Calculated properties

A Rh-on-Zr substitution (Rh(Zr)) in dizirconium silicide [I4/mcm] (substitution level 1/16) was studied in optB88-vdW (remark: doubtful: it includes the strain energy of another functional's geometry), where its energy of substitution equals 0.71 eV.
Within r2SCAN, a Ga-on-Cd substitution (Ga(Cd)) (site 2 of 4) in Cd4Zn2S3Te3 [P3m1] (substitution level 1/12) is found to have an energy of substitution of 1.23 eV.
In substituting for Ge in a sheet of SnGeTe3 (1 in 6) was studied in MS1 (remark: doubtful: it includes the strain energy of another functional's geometry), where its energy of substitution equals 0.05 eV.
Within r²SCAN+SOC, a Cu-on-Zn substitution (Cu(Zn)) (3-fold site) in Y2Zn5Si [P21/m] (substitution level 1/20) (remark: doubtful: it includes the strain energy of another functional's geometry) is found to have an energy of substitution of 0.23 eV.
Within r2SCAN, Cu substituting for V in ZnV2O4 [Fd-3m] (1 in 8) (remark: not the ground state; doubtful: it includes the strain energy of another functional's geometry) is found to have an energy of substitution of 3.86 eV.
Within PET-OMat-S (machine-learned potential), a Hf-on-Ta substitution (Hf(Ta)) (site 1 of 3) in Ta2S3 [P6322] (substitution level 1/24) is found to have an energy of substitution of -0.92 eV.
Within LAK, a Br-on-O substitution (Br(O)) (site 1 of 5) in triclinic CaGe2O5 (substitution level 1/20) (remark: doubtful: it includes the strain energy of another functional's geometry) is found to have an energy of substitution of 5.83 eV.
Within AM05, a Ca-on-Ba substitution (Ca(Ba)) (10-fold site) in Ba3Sn5 [Cmcm] (substitution level 1/12) (remark: doubtful: it includes the strain energy of another functional's geometry) is found to have an energy of substitution of 0.60 eV.
As substituting for Au in A15 V3Au [Pm-3n] (1 in 8) was studied in HSE06, where its energy of substitution equals -2.73 eV.
A Bi-on-Sb substitution (Bi(Sb)) in Au2In2SnSb [P-4m2] (substitution level 1/4) was studied in LDA (remark: doubtful: it includes the strain energy of another functional's geometry), where its energy of substitution equals 0.04 eV.
Within r²SCAN+SOC, a Pt-on-Rh substitution (Pt(Rh)) (next to 3 Ge and 8 Zn) in Rh2Zn4GeSi [P-6m2] (substitution level 1/8) is found to have an energy of substitution of 0.08 eV.
Within PBEsol, an In-on-Zn substitution (In(Zn)) (next to 4 Te) in Cd2Zn2STe3 [Pm] (substitution level 1/8) (remark: doubtful) is found to have an energy of substitution of 0.92 eV.
A Ru-on-Cu substitution (Ru(Cu)) in NbIrCu4 [F-43m] (substitution level 1/16) was studied in HSE06 (remark: doubtful: it includes the strain energy of another functional's geometry), where its energy of substitution equals 1.24 eV.
An Ag-on-Ti substitution (Ag(Ti)) in TiMoMn4 [F-43m] (substitution level 1/4) was studied in PET-OMat-S (machine-learned potential), where its energy of substitution equals 1.85 eV.
Within r2SCAN, a Nb-on-Zr substitution (Nb(Zr)) (14-fold site) in MgZr6N [P-1] (substitution level 1/18) is found to have an energy of substitution of 0.64 eV.
Within PBEsol, an Au-on-Ag substitution (Au(Ag)) in AgCu2PS4 [Pmn21] (substitution level 1/4) is found to have an energy of substitution of 0.56 eV.
Within PBEsol, a Cd-on-Au substitution (Cd(Au)) in Zr2AuAl2 [C2/m] (substitution level 1/6) is found to have an energy of substitution of 1.32 eV.
A Sn-on-Ga substitution (Sn(Ga)) in CoGaB2O6 [R-3] (substitution level 1/4) was studied in r2SCAN (remark: doubtful: the cells may be in different spin or electronic states, so their differences needn't come from the stated change), where its energy of substitution equals 1.49 eV.
A Pb-on-In substitution (Pb(In)) (next to 4 S) in ordered In3Se1.5S2.5 [R3m] (substitution level 1/12) was studied in PBEsol, where its energy of substitution equals -0.15 eV.
Within PBEsol, Cu substituting for Ir in YIrSn [Pnma] (1 in 8) is found to have an energy of substitution of 0.77 eV.
Within HSE06, As substituting for Sb (site 3 of 3) in In3Ga2Sb5 [F222] (1 in 15) is found to have an energy of substitution of -0.25 eV.
Within OFR2, a Ga-on-Ge substitution (Ga(Ge)) in GeSi2O6 [C2/c] (substitution level 1/4) (remark: doubtful: it includes the strain energy of another functional's geometry) is found to have an energy of substitution of 1.93 eV.
Tl substituting for In in AgZnInSe3 [Cm] (1 in 6) was studied in r2SCAN, where its energy of substitution equals 1.16 eV.
As substituting for Si in reidite (ZrSiO4) [I41/a] (1 in 4) was studied in r2SCAN, where its energy of substitution equals 6.73 eV.
A Te-on-S substitution (Te(S)) (site 2 of 2) in La8As3PS4 [R-3m] (substitution level 1/8) was studied in PBEsol, where its energy of substitution equals 1.59 eV.
Within HSE06, a vanadium-on-Zr substitution in L12 zirconium trialuminide (substitution level 1/8) (remark: doubtful: it includes the strain energy of another functional's geometry) is found to have an energy of substitution of 1.79 eV.
Within HSE06, a Mo-on-Ta substitution (Mo(Ta)) (site 2 of 4) in Ta4Nb4AsP7 [Cm] (substitution level 1/8) is found to have an energy of substitution of 0.91 eV.
Within mBEEF, Sb substituting for S in zinc-blende BeS [F-43m] (1 in 27) (remark: doubtful: it includes the strain energy of another functional's geometry) is found to have an energy of substitution of 5.11 eV.
Within r2SCAN, a Sn-on-Ga substitution (Sn(Ga)) in Y5Ir2Ga [Fmmm] (substitution level 1/4) is found to have an energy of substitution of -0.64 eV.
Ge substituting for Ni in HfNi2Si2 [I4/mmm] (1 in 10) was studied in PBEsol, where its energy of substitution equals 2.24 eV.
Within r²SCAN+rVV10, an Ag-on-W substitution (Ag(W)) in hexagonal tungsten trioxide [P6/mmm] (substitution level 1/6) is found to have an energy of substitution of 13.57 eV.
An Al-on-Ga substitution (Al(Ga)) (site 1 of 3) in Sr2Ir3PtGa4 [P-4m2] (substitution level 1/16) was studied in MACE-MPA-0 (machine-learned potential), where its energy of substitution equals -0.40 eV.